Relaxed structures from a DFT study of a Si dangling bond (backed by three N) near the interface of Si3N4 on GaN(1-100)

They can include metastable forms and reference structures, such as a clean host or a free molecule. Learned potentials proposed many of the starting structures, and made any amorphous part.

A periodic cell (Ga80H17N150Si50, net moment 1 μB), relaxed in r2SCAN:
297
Lattice="12.7344 0 0 0 10.3688 0 -0.7444 -0.0573 24.4299" pbc="T T T"
H 7.746 9.924 0.016
Ga 4.7 2.431 0.463
Ga 10.967 2.457 0.541
Ga 7.805 2.589 0.472
N 4.571 4.477 0.506
N 1.45 9.625 0.577
Ga 1.487 2.538 0.655
N 10.851 4.469 0.737
N 1.316 4.585 0.659
N 7.711 4.6 0.708
N 10.871 9.701 0.702
Ga 1.3 7.71 0.909
N 4.761 9.692 0.854
Ga 7.733 7.72 1.026
Ga 10.855 7.735 0.95
Ga 4.574 7.754 0.953
N 7.79 9.659 0.998
N 12.57 1.929 1.548
N 9.361 1.954 1.539
Ga 12.569 10.345 1.529
N 3.112 1.935 1.592
N 6.268 1.993 1.578
Ga 2.962 5.137 1.575
Ga 3.047 10.346 1.64
Ga 6.116 5.125 1.697
Ga 12.474 5.147 1.687
N 2.927 7.091 1.744
Ga 9.38 0.02 1.755
Ga 6.237 0.059 1.814
Ga 9.304 5.136 1.752
N 12.446 7.109 1.838
N 6.116 7.06 1.856
N 9.312 7.074 1.896
Ga 12.537 2.543 3.439
Ga 3.03 2.56 3.448
N 2.977 4.513 3.431
N 12.541 9.717 3.417
Ga 6.189 2.569 3.466
Ga 9.35 2.554 3.455
N 6.134 4.505 3.512
N 12.503 4.494 3.501
N 2.986 9.696 3.465
N 9.316 4.492 3.55
Ga 2.945 7.734 3.572
Ga 6.135 7.749 3.642
Ga 12.494 7.76 3.622
N 6.175 9.71 3.595
N 9.368 9.712 3.561
Ga 9.327 7.751 3.669
N 1.41 1.929 4.367
N 4.598 1.928 4.409
N 7.77 1.928 4.412
N 10.95 1.924 4.389
Ga 1.379 5.137 4.406
Ga 4.538 5.15 4.433
Ga 1.387 10.347 4.384
Ga 4.557 10.347 4.447
Ga 10.977 10.345 4.43
Ga 7.724 5.149 4.468
Ga 10.923 5.139 4.463
N 1.363 7.094 4.479
N 4.526 7.102 4.497
N 7.723 7.099 4.532
N 10.921 7.093 4.534
Ga 7.772 10.351 4.481
Ga 1.387 2.554 6.237
N 1.375 9.695 6.228
Ga 10.936 2.548 6.26
Ga 4.571 2.565 6.264
Ga 7.749 2.561 6.273
N 1.379 4.505 6.253
N 4.548 4.515 6.271
N 7.721 4.507 6.293
N 10.911 4.497 6.295
Ga 1.363 7.737 6.303
Ga 4.537 7.747 6.322
Ga 7.721 7.744 6.348
Ga 10.91 7.734 6.347
N 4.542 9.702 6.271
N 7.751 9.697 6.29
N 10.952 9.691 6.266
N -0.198 1.91 7.188
N 2.972 1.927 7.186
N 6.155 1.933 7.21
N 9.345 1.915 7.195
Ga -0.217 5.128 7.194
Ga 2.96 5.147 7.203
Ga 9.311 5.134 7.223
Ga 6.133 5.152 7.221
N 2.948 7.1 7.222
N 6.124 7.105 7.244
N 9.308 7.087 7.245
N 12.511 7.082 7.219
Ga -0.194 10.327 7.189
Ga 2.947 10.342 7.178
Ga 6.145 10.349 7.167
Ga 9.353 10.332 7.176
Ga -0.204 2.526 9.046
Ga 9.333 2.544 9.048
Ga 2.971 2.575 9.031
N -0.224 4.477 9.034
Ga -0.253 7.717 9.038
Ga 2.94 7.749 9.041
N -0.194 9.672 9.028
N 2.947 9.703 9.014
N 6.138 9.715 8.98
N 9.332 9.671 8.988
Ga 6.152 2.583 9.064
N 2.97 4.523 9.053
N 6.132 4.526 9.062
N 9.279 4.491 9.063
Ga 9.274 7.718 9.072
Ga 6.121 7.761 9.07
Ga 4.553 0.025 9.869
Ga 10.895 5.085 9.942
N 10.879 7.037 9.934
N 1.34 7.082 9.941
Ga 7.742 10.343 9.871
Ga 10.923 10.282 9.906
N 1.405 1.9 9.992
N 7.749 1.936 10.002
N 10.934 1.866 9.972
N 4.543 1.982 10.01
Ga 1.363 5.124 9.955
Ga 7.696 5.146 10.037
Ga 4.561 5.167 10.007
N 4.521 7.118 9.979
N 7.681 7.097 10.037
Ga 1.383 10.317 9.989
N 7.733 9.677 11.643
N 4.593 9.772 11.649
Ga 10.809 7.639 11.746
Ga 1.272 7.732 11.734
N 10.925 9.58 11.693
Ga 10.946 2.449 11.822
Ga 1.434 2.518 11.826
N 10.872 4.391 11.752
N 1.38 4.463 11.786
Ga 4.466 7.814 11.768
Ga 7.776 2.587 11.857
Ga 4.545 2.664 11.862
N 7.634 4.541 11.908
N 4.584 4.613 11.882
Ga 7.626 7.753 11.884
N 1.409 9.687 11.858
Ga 6.203 0.045 12.546
N -0.328 6.958 12.624
Ga 9.335 10.138 12.617
N 6.15 1.965 12.655
Ga -0.264 4.959 12.694
N 2.829 7.101 12.699
Ga -0.254 10.243 12.746
N 9.356 1.722 12.807
N -0.123 1.849 12.752
Ga 9.307 4.95 12.784
Ga 2.917 5.166 12.751
N 9.248 6.937 12.761
Ga 3.111 10.329 12.761
N 5.973 7.366 12.939
N 3.008 1.923 12.977
Ga 6.095 5.29 13.022
H 6.14 2.148 13.66
H 11.944 9.902 14.141
Si 2.634 7.982 14.213
N 3.807 9.168 14.16
N 8.937 9.201 14.213
N -0.374 4.044 14.341
Si -0.332 7.423 14.282
Si 5.42 8.547 14.347
Si -0.147 2.386 14.448
N 9.26 3.868 14.379
N 3.132 4.351 14.413
Si 9.256 7.543 14.426
N 6.337 9.964 14.383
Si 9.549 2.179 14.521
Si 2.879 2.661 14.623
N 1.023 8.451 14.611
N 5.989 4.981 14.991
N 10.854 7.525 14.957
N 11.137 1.777 15.145
Si 7.842 10.026 15.193
N 1.365 2.175 15.383
N 0.244 6.286 15.407
H 11.15 0.846 15.548
Si 4.442 4.412 15.509
N 8.401 6.317 15.473
N 8.544 1.212 15.663
N 2.828 7.125 15.67
N 5.537 7.549 15.742
N 4.254 2.639 15.777
Si -0.406 4.827 15.834
Si 9.147 4.679 15.851
H 10.911 7.316 15.946
Si 6.742 6.293 15.988
Si 1.23 7.438 16.076
H 7.298 3.512 16.455
N 10.737 4.869 16.522
H 6.689 8.72 16.648
N 7.657 9.018 16.551
Si 4.141 7.083 16.658
N 2.149 0.133 16.836
N 8.217 3.556 16.896
N 4.2 5.352 17.001
Si 1.571 1.797 17.117
H 1.564 4.869 17.059
N 0.625 4.508 17.2
Si 8.601 1.875 17.316
Si 4.411 2.238 17.431
N 0.753 8.02 17.557
H 9.834 9.734 17.692
N 6.609 6.221 17.843
Si 0.979 9.73 17.811
N 11.999 9.963 17.933
N 4.738 0.563 17.978
N 3.805 8.142 17.99
Si 8.442 9.427 17.981
Si 3.344 9.889 17.994
N 2.843 2.523 18.111
Si 10.806 5.378 18.122
N 5.618 3.277 18.203
Si 5.357 5.086 18.211
N 0.207 2.037 18.271
N 10.046 2.111 18.302
N 10.832 7.081 18.303
N 7.633 0.59 18.378
Si 12.046 8.224 18.47
Si 11.478 1.065 18.714
Si 0.353 3.753 18.706
N 9.295 5.154 19.003
N 8.322 8.057 19.017
Si 6.063 0.212 19.05
N 11.554 4.262 19.225
N 2.062 9.87 19.18
Si 6.784 7.32 19.347
Si 9.951 3.539 19.422
Si 9.489 6.871 19.415
Si 4.119 7.639 19.597
N 5.688 8.819 19.627
N 4.955 6.052 19.705
Si 2.77 2.987 19.808
N 1.608 4.297 19.833
Si 5.791 2.783 19.885
H 7.54 4.307 19.855
N -0.138 8.37 20.068
N 11.06 0.471 20.37
N 4.334 3.425 20.415
N 5.898 1.158 20.499
Si 1.5 8.94 20.472
N 6.982 3.821 20.562
H 5.83 8.986 20.635
N 2.908 7.893 20.765
N 9.478 2.851 20.948
N 2.152 1.909 20.958
H 12.079 3.406 20.968
N 9.993 6.935 21.011
Si 4.85 4.904 21.112
N 6.965 7.186 21.103
H 10.72 6.235 21.192
Si 11.905 9.525 21.168
H 2.794 1.202 21.29
Si 1.791 5.077 21.409
H 7.375 6.307 21.399
N -0.6 2.562 21.525
Si 10.655 1.731 21.566
N 3.398 5.33 21.833
N 0.742 9.814 21.764
Si 8.045 3.247 21.882
Si 0.998 2.384 22.13
Si 5.894 1.02 22.313
N 1.194 6.477 22.3
Si 9.834 7.854 22.41
H 11.591 3.939 22.47
Si 2.681 7.476 22.487
Si 7.01 8.262 22.533
N 11.031 9.081 22.547
N 1.25 4.001 22.593
N 5.777 9.574 22.649
N 5.606 4.869 22.688
N 8.562 9.054 22.675
N 8.46 4.633 22.842
N 11.474 4.893 22.829
N 7.134 2.109 22.883
N 2.722 9.204 23.08
N 10.178 1.34 23.197
N 4.455 1.253 23.304
Si 0.356 5.26 23.398
Si 4.091 5.315 23.427
Si 9.883 10.044 23.41
Si 1.25 10.111 23.353
N 1.068 1.429 23.526
Si 4.208 9.923 23.542
Si 9.977 5.176 23.576
Si 7.012 5.338 23.554
N 9.923 6.838 23.74
N 3.784 6.953 23.685
N 6.933 7.032 23.712
H 0.039 6.791 24.088

A periodic cell (Ga80H17N150Si50, net moment 1 μB), relaxed in r2SCAN:
297
Lattice="12.7344 0 0 0 10.3688 0 -0.7444 -0.0573 24.4299" pbc="T T T"
H 7.736 9.947 0.087
Ga 4.702 2.479 0.475
Ga 10.978 2.472 0.543
Ga 7.813 2.619 0.494
N 4.589 4.515 0.508
Ga 1.496 2.545 0.64
N 1.345 4.592 0.645
N 1.458 9.649 0.596
N 10.873 4.484 0.743
N 10.889 9.717 0.732
N 7.734 4.622 0.751
Ga 1.316 7.723 0.889
Ga 10.873 7.748 0.95
N 4.749 9.73 0.887
Ga 4.586 7.787 0.961
Ga 7.748 7.746 1.131
N 7.795 9.686 1.069
Ga 12.584 10.36 1.534
Ga 3.044 0.002 1.648
N 12.583 1.945 1.556
N 3.112 1.961 1.599
N 6.271 2.024 1.603
N 9.376 1.974 1.559
Ga 2.983 5.163 1.564
Ga 6.126 5.154 1.707
Ga 12.499 5.163 1.67
Ga 9.4 0.041 1.779
Ga 6.229 0.093 1.839
Ga 9.332 5.154 1.766
N 2.938 7.112 1.752
N 12.464 7.12 1.837
N 6.106 7.084 1.901
N 9.351 7.089 1.935
Ga 3.037 2.58 3.446
Ga 12.548 2.558 3.435
N 2.989 4.532 3.427
N 12.552 9.731 3.426
Ga 6.199 2.592 3.477
Ga 9.363 2.571 3.463
N 6.143 4.526 3.525
N 12.519 4.509 3.492
N 2.99 9.715 3.476
N 9.333 4.506 3.564
Ga 2.953 7.751 3.571
Ga 12.509 7.771 3.615
N 6.177 9.73 3.619
N 9.383 9.728 3.586
Ga 6.133 7.771 3.674
Ga 9.353 7.768 3.697
Ga 1.395 -0.009 4.389
Ga 10.994 -0.01 4.438
N 1.419 1.943 4.367
N 4.602 1.944 4.411
N 7.781 1.942 4.417
N 10.965 1.937 4.392
Ga 1.391 5.152 4.397
Ga 4.545 5.167 4.435
Ga 4.557 -0.004 4.456
Ga 7.781 -0.004 4.489
Ga 7.737 5.166 4.469
Ga 10.943 5.151 4.462
N 1.374 7.106 4.479
N 4.524 7.117 4.512
N 7.735 7.115 4.54
N 10.946 7.103 4.546
Ga 1.395 2.561 6.233
N 1.386 4.511 6.24
N 1.384 9.701 6.227
Ga 4.577 2.573 6.264
Ga 7.759 2.568 6.275
Ga 10.948 2.555 6.26
N 4.554 4.521 6.268
N 7.731 4.514 6.29
N 10.926 4.502 6.289
Ga 1.374 7.743 6.3
Ga 4.54 7.755 6.331
N 4.545 9.71 6.274
N 7.76 9.703 6.293
N 10.966 9.697 6.269
Ga 10.928 7.74 6.354
Ga 7.731 7.75 6.355
Ga 6.151 -0.017 7.165
N -0.187 1.913 7.181
N 2.978 1.928 7.179
N 6.162 1.936 7.202
N 9.357 1.917 7.187
Ga -0.205 5.13 7.192
Ga 9.324 5.137 7.217
Ga 2.963 5.15 7.195
Ga 6.141 5.156 7.215
N -0.206 7.083 7.214
N 2.952 7.102 7.22
N 6.13 7.108 7.236
N 9.322 7.088 7.235
Ga -0.181 10.33 7.19
Ga 2.953 10.345 7.182
Ga 9.364 10.334 7.174
Ga -0.194 2.521 9.044
Ga 9.344 2.537 9.044
Ga 2.975 2.567 9.027
N -0.216 4.469 9.02
N 2.965 4.513 9.029
N 6.136 4.52 9.046
N 9.293 4.483 9.046
Ga -0.236 7.711 9.035
Ga 2.946 7.743 9.041
N -0.179 9.666 9.017
N 2.955 9.697 9.007
N 6.143 9.708 8.966
N 9.341 9.665 8.976
Ga 6.158 2.579 9.061
Ga 9.287 7.711 9.067
Ga 6.127 7.754 9.067
Ga 4.563 0.013 9.867
Ga 10.905 5.072 9.94
N 10.898 7.023 9.905
N 1.352 7.071 9.936
Ga 7.747 10.334 9.858
Ga 10.934 10.273 9.894
N 1.412 1.887 9.981
N 7.757 1.925 9.982
N 10.945 1.856 9.956
N 4.548 1.968 9.993
Ga 1.366 5.113 9.953
Ga 7.709 5.133 10.019
Ga 4.552 5.154 9.981
N 4.526 7.107 9.965
N 7.691 7.083 10.006
Ga 1.393 10.304 9.991
N 7.732 9.659 11.614
N 4.604 9.757 11.638
N 10.878 4.367 11.739
Ga 10.835 7.618 11.722
Ga 1.288 7.707 11.74
N 10.944 9.557 11.662
Ga 10.957 2.427 11.818
Ga 1.436 2.497 11.824
N 1.373 4.44 11.768
N 4.548 4.575 11.825
Ga 4.473 7.799 11.766
N 1.42 9.663 11.847
Ga 4.543 2.632 11.857
Ga 7.784 2.557 11.851
N 7.642 4.51 11.87
Ga 7.64 7.734 11.862
Ga 6.216 0.016 12.558
N 6.155 1.94 12.645
N -0.309 6.936 12.609
Ga 9.343 10.098 12.581
N -0.116 1.821 12.742
Ga -0.263 4.933 12.7
Ga 2.907 5.134 12.748
N 9.278 6.909 12.681
N 2.841 7.071 12.699
Ga -0.246 10.217 12.737
N 9.37 1.675 12.772
Ga 9.304 4.92 12.781
Ga 3.124 10.298 12.758
Ga 6.062 5.251 12.918
N 5.993 7.338 12.886
N 3.005 1.886 12.959
H 6.15 2.147 13.647
N 3.832 9.133 14.14
N 8.935 9.145 14.149
H 11.931 9.844 14.112
Si 2.65 7.957 14.225
N 9.315 3.788 14.345
N -0.359 4.012 14.341
Si -0.317 7.403 14.273
Si 5.446 8.504 14.342
N 3.067 4.297 14.397
Si 9.262 7.486 14.358
N 6.367 9.918 14.385
Si 9.58 2.107 14.498
Si -0.133 2.353 14.451
Si 2.861 2.607 14.625
N 1.037 8.435 14.61
N 5.892 4.895 14.779
N 10.855 7.482 14.918
N 11.161 1.719 15.127
Si 7.887 9.971 15.187
N 8.39 6.216 15.269
N 1.36 2.103 15.385
N 0.267 6.262 15.383
Si 4.409 4.362 15.457
H 11.184 0.806 15.566
N 8.602 1.147 15.648
N 2.842 7.121 15.688
N 5.578 7.46 15.692
N 4.229 2.594 15.766
Si 9.146 4.619 15.798
Si -0.402 4.815 15.83
Si 6.727 6.078 15.801
H 10.892 7.239 15.9
Si 1.235 7.413 16.086
N 10.736 4.895 16.498
H 6.916 8.399 16.549
N 7.764 8.963 16.541
Si 4.191 7.039 16.642
N 2.171 0.084 16.884
N 8.275 3.499 16.868
H 1.577 4.823 17.045
N 4.194 5.296 16.976
Si 1.58 1.749 17.134
N 0.629 4.487 17.188
Si 8.587 1.827 17.294
Si 4.409 2.188 17.429
N 6.815 5.769 17.447
H 7.723 4.084 17.488
N 0.704 7.975 17.568
Si 0.97 9.685 17.823
N 11.984 9.94 17.94
N 4.726 0.554 18.033
Si 5.506 5.004 18.045
N 3.836 8.071 18.023
N 2.84 2.516 18.105
Si 10.759 5.365 18.117
Si 8.354 9.343 18.057
H 9.788 9.569 18.067
Si 3.38 9.814 18.068
N 5.635 3.19 18.205
N 0.207 2.016 18.279
N 10.047 2.053 18.312
N 10.723 7.074 18.334
N 7.629 0.585 18.35
Si 11.976 8.203 18.476
Si 11.473 1.046 18.719
Si 0.347 3.745 18.696
N 9.257 5.083 19.006
N 8.063 7.896 19.016
Si 6.096 0.284 19.111
N 11.536 4.243 19.204
N 2.028 9.818 19.211
Si 9.94 3.489 19.404
Si 9.326 6.801 19.391
Si 3.533 7.031 19.406
N 5.223 6.119 19.618
Si 6.528 7.559 19.735
N 5.798 9.082 19.719
Si 2.772 3.018 19.782
N 1.602 4.326 19.82
Si 5.752 2.824 19.897
H 7.484 4.419 19.924
N -0.2 8.345 20.083
N 11.07 0.491 20.397
N 4.311 3.519 20.399
H 2.056 0.947 20.533
Si 1.45 8.88 20.495
H 5.162 9.182 20.51
N 5.923 1.262 20.559
N 6.913 3.916 20.613
N 2.869 7.893 20.777
N 2.115 1.895 20.878
H 12.094 3.369 20.926
N 9.441 2.846 20.956
N 9.817 6.941 21.008
Si 5 4.944 21.094
H 10.581 6.274 21.164
Si 11.873 9.523 21.176
Si 1.866 5.091 21.381
N 6.842 7.305 21.359
H 7.378 6.466 21.54
Si 10.646 1.747 21.587
N -0.614 2.593 21.581
N 3.492 5.442 21.765
N 0.716 9.79 21.778
Si 8.026 3.288 21.906
Si 1.022 2.372 22.104
N 1.237 6.446 22.325
Si 5.871 1.092 22.357
Si 9.756 7.876 22.417
H 11.615 3.947 22.45
Si 2.712 7.478 22.483
N 10.979 9.081 22.538
N 1.357 3.98 22.566
N 5.643 4.903 22.732
Si 6.946 8.365 22.702
N 11.512 4.898 22.842
N 8.528 9.101 22.778
N 5.755 9.671 22.779
N 7.13 2.161 22.936
N 8.472 4.668 22.868
N 2.729 9.223 23.094
N 10.186 1.355 23.228
N 4.425 1.334 23.348
Si 0.411 5.226 23.369
Si 4.123 5.356 23.41
Si 1.256 10.119 23.351
Si 9.879 10.06 23.441
N 1.057 1.433 23.518
Si 10.008 5.194 23.576
Si 7.036 5.389 23.609
Si 4.182 9.999 23.577
N 9.92 6.853 23.743
N 3.799 6.98 23.705
N 6.934 7.075 23.839
H 0.085 6.842 24.063

A periodic cell (Ga80H17N150Si50, charge +1), relaxed in HSE06:
297
Lattice="12.7344 0 0 0 10.3688 0 -0.7444 -0.0573 24.4299" pbc="T T T"
H 7.743 9.914 0.018
Ga 4.703 2.43 0.466
Ga 10.967 2.454 0.539
Ga 7.806 2.594 0.47
N 4.578 4.48 0.51
Ga 1.491 2.539 0.648
N 1.458 9.63 0.586
N 10.857 4.468 0.735
N 1.326 4.587 0.659
N 7.715 4.604 0.709
N 10.878 9.705 0.707
Ga 1.31 7.71 0.904
Ga 10.861 7.737 0.943
N 4.76 9.694 0.859
Ga 7.738 7.719 1.025
Ga 4.579 7.757 0.951
N 7.792 9.658 1.001
N 12.574 1.932 1.549
N 9.362 1.956 1.543
Ga 12.573 10.347 1.524
N 3.113 1.938 1.595
N 6.271 1.996 1.584
Ga 2.969 5.142 1.571
Ga 3.05 10.348 1.637
Ga 6.122 5.13 1.693
Ga 9.31 5.139 1.744
Ga 12.479 5.151 1.676
N 2.933 7.094 1.749
Ga 9.382 0.019 1.75
Ga 6.239 0.06 1.809
N 12.452 7.113 1.834
N 6.12 7.063 1.858
N 9.319 7.077 1.895
Ga 12.539 2.547 3.435
Ga 3.033 2.563 3.447
N 2.982 4.518 3.431
N 12.545 9.723 3.418
Ga 6.193 2.574 3.466
Ga 9.353 2.558 3.453
N 6.138 4.511 3.511
N 9.32 4.497 3.547
N 12.507 4.499 3.496
N 2.988 9.703 3.466
Ga 2.95 7.738 3.572
Ga 6.139 7.753 3.64
Ga 12.498 7.762 3.615
N 6.177 9.716 3.594
N 9.371 9.717 3.56
Ga 9.332 7.754 3.665
N 1.412 1.935 4.367
N 4.6 1.933 4.409
N 7.773 1.933 4.412
N 10.953 1.929 4.388
Ga 1.382 5.142 4.402
Ga 4.543 5.155 4.432
Ga 10.979 10.349 4.427
Ga 1.39 10.35 4.383
Ga 4.56 10.351 4.445
Ga 10.927 5.142 4.458
Ga 7.729 5.154 4.464
N 1.367 7.1 4.478
N 4.53 7.108 4.498
N 7.727 7.105 4.531
N 10.926 7.098 4.532
Ga 7.775 10.354 4.478
Ga 1.388 2.557 6.236
N 1.381 4.51 6.249
N 1.377 9.7 6.226
Ga 4.573 2.568 6.263
Ga 7.752 2.564 6.272
Ga 10.939 2.551 6.258
N 4.551 4.519 6.269
N 7.724 4.511 6.29
N 10.915 4.501 6.29
Ga 1.366 7.739 6.303
Ga 7.724 7.746 6.347
Ga 10.914 7.737 6.345
Ga 4.54 7.75 6.323
N 4.544 9.707 6.269
N 7.753 9.701 6.288
N 10.955 9.696 6.263
N -0.196 1.915 7.186
N 2.974 1.931 7.184
N 6.157 1.937 7.207
N 9.348 1.919 7.192
Ga -0.215 5.131 7.193
Ga 9.314 5.137 7.222
Ga 2.963 5.15 7.202
Ga 6.137 5.155 7.22
N -0.22 7.087 7.217
N 2.95 7.104 7.221
N 6.127 7.109 7.242
N 9.312 7.09 7.242
Ga -0.193 10.329 7.189
Ga 2.95 10.344 7.178
Ga 9.355 10.333 7.174
Ga 6.148 10.351 7.167
Ga -0.203 2.528 9.047
Ga 9.336 2.545 9.048
Ga 2.971 2.576 9.031
N -0.222 4.479 9.03
N 2.971 4.525 9.049
Ga -0.251 7.718 9.04
Ga 2.942 7.749 9.043
N -0.192 9.675 9.024
N 2.95 9.705 9.01
N 6.14 9.718 8.976
N 9.334 9.674 8.984
Ga 6.154 2.584 9.064
N 6.134 4.528 9.059
N 9.282 4.493 9.06
Ga 9.277 7.718 9.073
Ga 6.123 7.762 9.072
Ga 4.555 0.023 9.871
Ga 10.897 5.086 9.944
N 10.882 7.04 9.933
N 1.341 7.085 9.942
Ga 7.745 10.343 9.871
Ga 10.924 10.282 9.907
N 1.406 1.901 9.99
N 7.752 1.938 9.997
N 10.936 1.868 9.97
N 4.543 1.983 10.005
Ga 1.364 5.125 9.957
Ga 7.698 5.146 10.038
Ga 4.563 5.166 10.007
N 4.523 7.119 9.979
N 7.684 7.097 10.033
Ga 1.385 10.316 9.988
N 7.736 9.675 11.638
N 4.594 9.769 11.646
Ga 1.274 7.729 11.741
N 10.926 9.579 11.689
Ga 10.947 2.449 11.826
Ga 1.433 2.516 11.829
N 10.873 4.39 11.75
N 1.38 4.461 11.783
Ga 10.811 7.636 11.751
Ga 4.465 7.813 11.774
Ga 7.775 2.582 11.858
Ga 4.547 2.659 11.865
N 7.635 4.536 11.905
N 4.585 4.606 11.876
Ga 7.631 7.752 11.886
N 1.411 9.686 11.854
Ga 6.206 0.035 12.547
N 6.151 1.956 12.649
N -0.324 6.954 12.623
Ga 9.336 10.135 12.617
Ga -0.263 4.956 12.698
Ga 2.92 5.16 12.749
N 2.831 7.093 12.696
Ga -0.251 10.241 12.745
N 9.355 1.722 12.801
N -0.124 1.849 12.751
Ga 9.307 4.945 12.788
N 9.249 6.931 12.754
Ga 3.114 10.323 12.761
N 5.977 7.358 12.93
N 3.008 1.92 12.973
Ga 6.093 5.285 13.023
H 6.141 2.137 13.652
N 3.813 9.153 14.144
H 11.944 9.882 14.14
Si 2.638 7.971 14.214
N 8.934 9.188 14.201
N -0.374 4.047 14.344
Si -0.331 7.418 14.283
Si 5.425 8.535 14.34
Si -0.147 2.389 14.449
N 9.262 3.86 14.378
N 3.139 4.345 14.407
Si 9.253 7.532 14.424
N 6.343 9.95 14.377
Si 9.55 2.173 14.521
Si 2.877 2.661 14.627
N 1.027 8.444 14.605
N 10.851 7.51 14.949
N 5.982 4.977 14.984
N 11.138 1.77 15.133
Si 7.848 10.013 15.19
N 1.363 2.175 15.382
N 0.242 6.288 15.416
H 11.155 0.843 15.538
Si 4.44 4.41 15.512
N 8.394 6.303 15.461
N 8.551 1.198 15.659
N 2.827 7.129 15.676
N 5.537 7.543 15.736
N 4.245 2.642 15.783
Si -0.413 4.829 15.839
Si 9.143 4.668 15.852
H 10.909 7.289 15.934
Si 6.737 6.283 15.983
Si 1.228 7.446 16.081
H 7.295 3.504 16.463
N 10.73 4.868 16.524
N 7.666 9.003 16.543
H 6.702 8.696 16.63
Si 4.146 7.084 16.659
N 2.135 0.139 16.851
N 8.219 3.539 16.891
N 4.199 5.353 17
Si 1.563 1.802 17.12
H 1.546 4.872 17.074
N 0.612 4.502 17.206
Si 8.598 1.858 17.314
Si 4.398 2.243 17.44
N 0.742 8.031 17.557
H 9.826 9.729 17.724
N 6.604 6.216 17.829
Si 0.967 9.737 17.829
N 11.987 9.962 17.949
N 4.724 0.573 17.993
N 3.805 8.15 17.987
Si 8.429 9.413 17.984
Si 3.334 9.895 18
N 2.831 2.532 18.113
Si 10.802 5.37 18.128
N 5.611 3.278 18.208
Si 5.358 5.085 18.207
N 0.201 2.031 18.274
N 10.035 2.099 18.31
N 10.829 7.072 18.318
N 7.617 0.578 18.369
Si 12.038 8.225 18.476
Si 11.47 1.065 18.723
Si 0.343 3.745 18.71
N 9.289 5.146 19.005
N 8.3 8.039 19.014
Si 6.053 0.216 19.055
N 11.542 4.247 19.228
N 2.059 9.866 19.188
Si 9.939 3.529 19.422
Si 9.476 6.864 19.415
Si 6.759 7.304 19.351
Si 4.124 7.658 19.594
N 5.674 8.821 19.633
N 4.991 6.076 19.703
Si 2.76 2.995 19.806
N 1.597 4.3 19.839
Si 5.777 2.787 19.891
H 7.527 4.309 19.866
N -0.141 8.377 20.072
N 11.068 0.487 20.383
N 4.323 3.446 20.412
N 5.895 1.166 20.507
Si 1.497 8.93 20.476
N 6.963 3.832 20.574
H 5.824 8.981 20.638
N 2.907 7.891 20.762
N 2.133 1.913 20.945
N 9.463 2.845 20.951
H 12.075 3.391 20.955
N 9.975 6.934 21.015
Si 4.868 4.917 21.109
N 6.959 7.202 21.112
H 2.718 1.139 21.213
H 10.703 6.237 21.195
Si 11.906 9.535 21.171
Si 1.802 5.075 21.409
H 7.375 6.329 21.411
Si 10.649 1.738 21.577
N -0.613 2.578 21.56
N 3.411 5.361 21.825
N 0.745 9.804 21.772
Si 8.035 3.249 21.886
Si 0.996 2.384 22.131
Si 5.89 1.025 22.321
N 1.204 6.467 22.306
Si 9.826 7.858 22.409
H 11.605 3.953 22.462
Si 2.694 7.459 22.479
Si 7.008 8.27 22.538
N 11.022 9.087 22.542
N 1.272 3.996 22.598
N 5.608 4.872 22.692
N 8.56 9.058 22.693
N 5.779 9.585 22.661
N 8.463 4.631 22.848
N 11.487 4.9 22.84
N 7.128 2.116 22.897
N 2.728 9.195 23.083
N 10.169 1.343 23.209
N 4.458 1.255 23.321
Si 0.37 5.254 23.395
Si 4.097 5.319 23.427
Si 9.882 10.045 23.412
Si 1.261 10.108 23.355
N 1.075 1.426 23.527
Si 4.209 9.924 23.545
Si 9.985 5.179 23.573
Si 7.018 5.342 23.552
N 9.92 6.839 23.739
N 3.787 6.952 23.691
N 6.934 7.034 23.714
H 0.045 6.808 24.077
